First-principles data

We ran DFT-PBEsol on an atomically thin sheet of MoSeTe (uniaxially strained in-plane by +1.5%, normal to a shortest lattice vector) (remark: without LO-TO splitting) and found that its highest phonon wavenumber at q = 0 (without LO–TO splitting) is 320 cm⁻¹.
When ordered CdSe₀.₂₅Te₀.₇₅ (No. 156) (-2% (0001) biaxial strain) is calculated with DFT-PBE (remark: without LO-TO splitting), the highest phonon wavenumber at q = 0 (without LO–TO splitting) is 177 cm⁻¹.